DFT results

| Formula | Space group | Case | Method | N-O bond distance at the defect site [Å] |
|---|---|---|---|---|
| monoclinic HfO₂ | P2₁/c | N-for-O substitution, net charge +2, oxygen site of coordination number 3, defect symmetry C1 | HSE06 at r2SCAN's lattice | 1.382 |